{"compound": "Mg₃ZnSeSTe₂", "space_group": "Pm, monoclinic", "system": "SL with (m, n) = (2, 2)", "method": "HSE06", "mean distance from Se to its 4 nearest neighbours [Å]": 2.581, "mean distance from S to its 4 nearest neighbours [Å]": 2.488}